Simulation summary

Formula  Space group  System  Functional  Result
tetragonal ZnBaAsF  P4/nmm, No. 129  -  Boltzmann equation in r2SCAN  r2SCAN BTE lattice thermal conductivity at room temperature, averaged over x, y and z 4.12 W/m-K
rhombohedral NaTaB2O6  R-3, No. 148  temperature: 300  Boltzmann equation in r2SCAN  r2SCAN BTE lattice thermal conductivity at room temperature, averaged over x, y and z 6.41 W/m-K
orthorhombic InK2Sb2  Pnma, No. 62  temperature: 300  Boltzmann equation in r2SCAN+rVV10  r2SCAN BTE lattice thermal conductivity at room temperature, averaged over x, y and z 0.33 W/m-K; lowest principal lattice thermal conductivity at room temperature from the phonon Boltzmann equation with r2SCAN force constants 0.30 W/m-K; κph anisotropy ratio (max/min, 300 K, r2SCAN-BTE) 1.22; average frequency-normalised phonon broadening at room temperature from r2SCAN including dispersion interactions 4.6 %; coherence fraction κC/(κP + κC) at room temperature in vdW-corrected r2SCAN 30 %
hexagonal Ba3IrC3N3  P63/m, No. 176  temperature: 300  Boltzmann equation in r2SCAN  r2SCAN BTE lattice thermal conductivity at room temperature, averaged over x, y and z 1.86 W/m-K
DyCl3  C2/m  temperature: 300  Boltzmann equation in r2SCAN+rVV10  r2SCAN BTE lattice thermal conductivity at room temperature, averaged over x, y and z 0.93 W/m-K; lowest principal lattice thermal conductivity at room temperature from the phonon Boltzmann equation with r2SCAN force constants 0.47 W/m-K; maximum-to-minimum directional phonon thermal conductivity ratio at room temperature from vdW-corrected r²SCAN 2.5; average frequency-normalised phonon broadening at room temperature from r2SCAN including dispersion interactions 4.6 %; wave-like tunneling fraction of the lattice thermal conductivity at room temperature from the Boltzmann transport equation with r2SCAN 13 %
trigonal HfPtSe2S2  P-3m1, No. 164  temperature: 300  Boltzmann equation in r2SCAN+D4  r2SCAN BTE lattice thermal conductivity at room temperature, averaged over x, y and z 26.92 W/m-K
trigonal ZrSeS  P-3m1, No. 164  temperature: 300  Boltzmann equation in r2SCAN+rVV10  r2SCAN BTE lattice thermal conductivity at room temperature, averaged over x, y and z 8.89 W/m-K; lowest principal lattice thermal conductivity at room temperature from the phonon Boltzmann equation with r2SCAN force constants 1.51 W/m-K; maximum-to-minimum directional phonon thermal conductivity ratio at room temperature from vdW-corrected r²SCAN 8.3; average frequency-normalised phonon broadening at room temperature from r2SCAN including dispersion interactions 3.2 %; wave-like tunneling fraction of the lattice thermal conductivity at room temperature from the Boltzmann transport equation with r2SCAN 1 %
orthorhombic CuNa2CsO2  Pnnm, No. 58  temperature: 300  Boltzmann equation in r2SCAN  r2SCAN BTE lattice thermal conductivity at room temperature, averaged over x, y and z 1.46 W/m-K
behierite (TaBO4)  -  temperature: 300, grain: 20  Boltzmann equation in r2SCAN  r2SCAN BTE lattice thermal conductivity at room temperature, averaged over x, y and z 46.10 W/m-K; phonon thermal conductivity for 20 nm grains at room temperature calculated with r2SCAN 9.1 W/m-K
tetragonal Al2Mg2SrN4  P4/m, No. 83  temperature: 300  Boltzmann equation in r2SCAN  r2SCAN BTE lattice thermal conductivity at room temperature, averaged over x, y and z 9.15 W/m-K; r2SCAN phonon thermal conductivity κph in the direction of poorest heat conduction at room temperature 5.97 W/m-K; lattice thermal conductivity anisotropy κ_max/κ_min at room temperature (r2SCAN) 2.6; mean relative phonon linewidth at room temperature (r2SCAN) 0.9 %; wave-like tunneling fraction of the lattice thermal conductivity at room temperature from the Boltzmann transport equation with r2SCAN 4 %
hexagonal BeCsB3N4  P63/mmc, No. 194  temperature: 300  Boltzmann equation in r2SCAN  r2SCAN BTE lattice thermal conductivity at room temperature, averaged over x, y and z 16.91 W/m-K; r2SCAN phonon thermal conductivity κph in the direction of poorest heat conduction at room temperature 2.47 W/m-K; lattice thermal conductivity anisotropy κ_max/κ_min at room temperature (r2SCAN) 9.7; mean relative phonon linewidth at room temperature (r2SCAN) 5.3 %; wave-like tunneling fraction of the lattice thermal conductivity at room temperature from the Boltzmann transport equation with r2SCAN 1 %
SmOCl  R-3m  temperature: 300  Boltzmann equation in r2SCAN+rVV10  r2SCAN BTE lattice thermal conductivity at room temperature, averaged over x, y and z 12.17 W/m-K; lowest principal lattice thermal conductivity at room temperature from the phonon Boltzmann equation with r2SCAN force constants 1.38 W/m-K; maximum-to-minimum directional phonon thermal conductivity ratio at room temperature from vdW-corrected r²SCAN 12.7; average frequency-normalised phonon broadening at room temperature from r2SCAN including dispersion interactions 1.1 %; wave-like tunneling fraction of the lattice thermal conductivity at room temperature from the Boltzmann transport equation with r2SCAN 1 %
rhombohedral La2SiCl2  R-3m, No. 166  temperature: 300  Boltzmann equation in r2SCAN+D4  r2SCAN BTE lattice thermal conductivity at room temperature, averaged over x, y and z 5.46 W/m-K
tetragonal InBa2O3Br  P4/nmm, No. 129  temperature: 300  Boltzmann equation in r2SCAN  r2SCAN BTE lattice thermal conductivity at room temperature, averaged over x, y and z 1.88 W/m-K; wave-like tunneling fraction of the lattice thermal conductivity at room temperature from the Boltzmann transport equation with r2SCAN 16 %
cubic LuNaGe  F-43m, No. 216  temperature: 300, grain: 50  Boltzmann equation in r2SCAN  r2SCAN BTE lattice thermal conductivity at room temperature, averaged over x, y and z 9.48 W/m-K; phonon thermal conductivity for 50 nm grains at room temperature calculated with r2SCAN 2.1 W/m-K
Li2Zn3Mo4N8  R-3m  temperature: 300  Boltzmann equation in r2SCAN  r2SCAN BTE lattice thermal conductivity at room temperature, averaged over x, y and z 12.63 W/m-K; lowest principal lattice thermal conductivity at room temperature from the phonon Boltzmann equation with r2SCAN force constants 1.61 W/m-K; κph anisotropy ratio (max/min, 300 K, r2SCAN-BTE) 11.28; mean relative phonon linewidth at room temperature (BTE, r2SCAN) 1.2 %; wave-like tunneling fraction of the lattice thermal conductivity at room temperature from the Boltzmann transport equation with r2SCAN 3 %
TbOCl  R-3m  -  Boltzmann equation in r2SCAN+rVV10  r2SCAN BTE lattice thermal conductivity at room temperature, averaged over x, y and z 13.72 W/m-K; lowest principal lattice thermal conductivity at room temperature from the phonon Boltzmann equation with r2SCAN force constants 1.69 W/m-K; wave-like tunneling fraction of the lattice thermal conductivity at room temperature from the Boltzmann transport equation with r2SCAN 0.0 %; average frequency-normalised phonon broadening at room temperature from r2SCAN including dispersion interactions 1.0 %; maximum-to-minimum directional phonon thermal conductivity ratio at room temperature from vdW-corrected r²SCAN 11.7
trigonal Zn3CsPI4  P3m1, No. 156  temperature: 300  Boltzmann equation in r2SCAN+rVV10  r2SCAN BTE lattice thermal conductivity at room temperature, averaged over x, y and z 0.25 W/m-K; lowest principal lattice thermal conductivity at room temperature from the phonon Boltzmann equation with r2SCAN force constants 0.25 W/m-K; κph anisotropy ratio (max/min, 300 K, r2SCAN-BTE) 1.02; average frequency-normalised phonon broadening at room temperature from r2SCAN including dispersion interactions 7.3 %; coherence fraction κC/(κP + κC) at room temperature in vdW-corrected r2SCAN 54 %
tetragonal Bi3Ba2K3  I-42m, No. 121  temperature: 300  Boltzmann equation in r2SCAN+rVV10  r2SCAN BTE lattice thermal conductivity at room temperature, averaged over x, y and z 0.37 W/m-K
GaAlSb2  R3m  -  Boltzmann equation in r2SCAN+rVV10  r2SCAN BTE lattice thermal conductivity at room temperature, averaged over x, y and z 40.06 W/m-K; lattice part of the thermal conductivity at 50 nm grain size and 300 K calculated with dispersion-inclusive r²SCAN 7.5 W/m-K
Sr2UN3Br  P63/mmc  temperature: 300  Boltzmann equation in r2SCAN  r2SCAN BTE lattice thermal conductivity at room temperature, averaged over x, y and z 4.90 W/m-K; r2SCAN phonon thermal conductivity κph in the direction of poorest heat conduction at room temperature 1.76 W/m-K; lattice thermal conductivity anisotropy κ_max/κ_min at room temperature (r2SCAN) 3.7; mean relative phonon linewidth at room temperature (r2SCAN) 1.6 %; wave-like tunneling fraction of the lattice thermal conductivity at room temperature from the Boltzmann transport equation with r2SCAN 2 %
monoclinic YPb2SbO6  C2/c, No. 15  temperature: 300  Boltzmann equation in r2SCAN  r2SCAN BTE lattice thermal conductivity at room temperature, averaged over x, y and z 1.41 W/m-K
monoclinic Co9Y2Li3O18  C2/m, No. 12  temperature: 300  Boltzmann equation in r2SCAN  r2SCAN BTE lattice thermal conductivity at room temperature, averaged over x, y and z 19.67 W/m-K; r2SCAN phonon thermal conductivity κph in the direction of poorest heat conduction at room temperature 5.59 W/m-K; lattice thermal conductivity anisotropy κ_max/κ_min at room temperature (r2SCAN) 5.3; mean relative phonon linewidth at room temperature (r2SCAN) 0.9 %; wave-like tunneling fraction of the lattice thermal conductivity at room temperature from the Boltzmann transport equation with r2SCAN 3 %
orthorhombic Sc2PbSe4  Pnma, No. 62  temperature: 300  Boltzmann equation in r2SCAN+rVV10  r2SCAN BTE lattice thermal conductivity at room temperature, averaged over x, y and z 0.79 W/m-K; lowest principal lattice thermal conductivity at room temperature from the phonon Boltzmann equation with r2SCAN force constants 0.56 W/m-K; κph anisotropy ratio (max/min, 300 K, r2SCAN-BTE) 2.24; average frequency-normalised phonon broadening at room temperature from r2SCAN including dispersion interactions 5.2 %; coherence fraction κC/(κP + κC) at room temperature in vdW-corrected r2SCAN 33 %
tetragonal Th2N2ClF  P4/nmm, No. 129  temperature: 300  Boltzmann equation in r2SCAN  r2SCAN BTE lattice thermal conductivity at room temperature, averaged over x, y and z 5.85 W/m-K
GaZrS3  P3m1  temperature: 300  Boltzmann equation in r2SCAN+rVV10  r2SCAN BTE lattice thermal conductivity at room temperature, averaged over x, y and z 13.94 W/m-K; lowest principal lattice thermal conductivity at room temperature from the phonon Boltzmann equation with r2SCAN force constants 0.89 W/m-K; maximum-to-minimum directional phonon thermal conductivity ratio at room temperature from vdW-corrected r²SCAN 22.9; average frequency-normalised phonon broadening at room temperature from r2SCAN including dispersion interactions 2.7 %; wave-like tunneling fraction of the lattice thermal conductivity at room temperature from the Boltzmann transport equation with r2SCAN 1 %
monoclinic Sr2BaBr5Cl  Pm, No. 6  temperature: 300  Boltzmann equation in r2SCAN  r2SCAN BTE lattice thermal conductivity at room temperature, averaged over x, y and z 0.57 W/m-K
orthorhombic ordered Rb0.75Na0.25Ge  Cmcm, No. 63  temperature: 300  Boltzmann equation in r2SCAN  r2SCAN BTE lattice thermal conductivity at room temperature, averaged over x, y and z 0.35 W/m-K
beta-UCdO4  -  temperature: 300  Boltzmann equation in r2SCAN  r2SCAN BTE lattice thermal conductivity at room temperature, averaged over x, y and z 8.93 W/m-K
rhombohedral Mo2ZnLi2N4  R-3m, No. 166  temperature: 300  Boltzmann equation in r2SCAN  r2SCAN BTE lattice thermal conductivity at room temperature, averaged over x, y and z 15.30 W/m-K; r2SCAN phonon thermal conductivity κph in the direction of poorest heat conduction at room temperature 3.06 W/m-K; lattice thermal conductivity anisotropy κ_max/κ_min at room temperature (r2SCAN) 7.0; mean relative phonon linewidth at room temperature (r2SCAN) 0.9 %; wave-like tunneling fraction of the lattice thermal conductivity at room temperature from the Boltzmann transport equation with r2SCAN 1 %
monoclinic VCa2N3  C2/c, No. 15  temperature: 300, grain: 20  Boltzmann equation in r2SCAN  r2SCAN BTE lattice thermal conductivity at room temperature, averaged over x, y and z 3.48 W/m-K; lowest principal lattice thermal conductivity at room temperature from the phonon Boltzmann equation with r2SCAN force constants 3.35 W/m-K; κph anisotropy ratio (max/min, 300 K, r2SCAN-BTE) 1.08; mean relative phonon linewidth at room temperature (BTE, r2SCAN) 2.2 %; wave-like tunneling fraction of the lattice thermal conductivity at room temperature from the Boltzmann transport equation with r2SCAN 17 %; phonon thermal conductivity for 20 nm grains at room temperature calculated with r2SCAN 2.1 W/m-K
monoclinic TaGaCa2O6  P21/c, No. 14  temperature: 300, grain: 20  Boltzmann equation in r2SCAN  r2SCAN BTE lattice thermal conductivity at room temperature, averaged over x, y and z 5.60 W/m-K; lowest principal lattice thermal conductivity at room temperature from the phonon Boltzmann equation with r2SCAN force constants 5.24 W/m-K; κph anisotropy ratio (max/min, 300 K, r2SCAN-BTE) 1.13; mean relative phonon linewidth at room temperature (BTE, r2SCAN) 2.2 %; wave-like tunneling fraction of the lattice thermal conductivity at room temperature from the Boltzmann transport equation with r2SCAN 11 %; phonon thermal conductivity for 20 nm grains at room temperature calculated with r2SCAN 2.9 W/m-K